First-principles data

Crystal & Space group & System & Method & Remark & Result \\
\hline
Mg2HgZnS4 & I-42m & - & SCAN+rVV10 & - & formation energy per atom -1.13 eV/atom \\
orthorhombic Ba2SiO4 & Pnma & Sc substituting for Ba (20-fold site), 1 in 8 & DD-PBE0 & - & theoretical widest gap in the density of states around E_F 3.670 eV; theoretical gap between the highest occupied and lowest unoccupied levels 2.897 eV; total spin moment m_s of the cell 1 μB; largest local spin magnetic moment μ_spin 0.559 μB \\
CuNi2 & I41/amd & (001)-oriented surface, 10.5 Å slab & DFT (PBEsol) & doubtful & degree of spin polarisation around E_F -71.73 % \\
Bi3La7N2 & I4/mmm & - & HISS & - & electronic DOS in a window of about ±0.4 eV centered on the Fermi energy 0.603 states/eV per atom \\
RuNb3 & Fm-3m & neutral carbon interstitial defect, periodic cell with 32 atoms & DFT (r2SCAN) & - & electronic DOS in a window of about ±0.4 eV centered on the Fermi energy 0.578 states/eV per atom \\
Pt3Co & P-6m2 & - & PBEsol+DMFT & - & largest persistent d-electron local moment in the paramagnet 1.631 μB; highest instantaneous on-site magnetic moment of the d electrons 1.926 μB \\
GaLa3O & P4/mmm & (110)-oriented surface, 10.7 Å slab & DFT (r2SCAN) & - & surface energy γ 0.67 J m⁻² \\
Ni7Sn & Fm-3m & neutral Ni vacancy (next to 12 Ni), 32-atom cell, Sn-rich & DFT (PBEsol) & - & E_f 1.93 eV \\
trinickel aluminide & P63/mmc & neutral aluminum vacancy, periodic cell with 24 atoms & hybrid DFT (HSE06) & - & electronic DOS in a window of about ±0.4 eV centered on the Fermi energy 0.325 states/eV per atom; degree of spin polarisation around E_F -15.05 %; total spin moment m_s of the cell 11.2 μB; largest local spin magnetic moment μ_spin 0.901 μB \\
ordered Mg0.625Zn0.375O & P2/m & neutral oxygen vacancy (site 4 of 4), 32-atom host supercell, chemical potentials taken from the elemental phases & DFT (PBEsol) & - & E_f 5.55 eV \\
Fe3Ge & Pm-3m & beryllium-for-germanium substitution, 1/8 substitution & DFT (r2SCAN) & - & electronic DOS in a window of about ±0.4 eV centered on the Fermi energy 0.478 states/eV per atom; degree of spin polarisation around E_F -2.08 %; total spin moment m_s of the cell 60.44 μB; largest local spin magnetic moment μ_spin 2.678 μB \\
Bi4Ni & P4/nbm & (100)-oriented surface, 9.7 Å slab & v2-sregTM & - & theoretical energy band gap 0.00 eV \\
Hf5ZrN5 & C2/m & neutral O interstitial, 44-atom cell & v2-sregTM & - & electronic DOS in a window of about ±0.4 eV centered on the Fermi energy 0.345 states/eV per atom \\
C-type lutetium pyrosilicate & - & nickel-for-silicon substitution, 1/6 substitution & GAM & - & total spin moment m_s of the cell 4 μB; largest local spin magnetic moment μ_spin 1.973 μB \\
TiZr2GeO8 & Imm2 & (100)-oriented surface, 9.9 Å slab & SevenNet-0 (machine-learned potential) & - & surface energy γ 0.76 J m⁻² \\
RhMnHf2 & P4/mmm & - & DFT (PBEsol) & - & formation energy per atom -0.59 eV/atom \\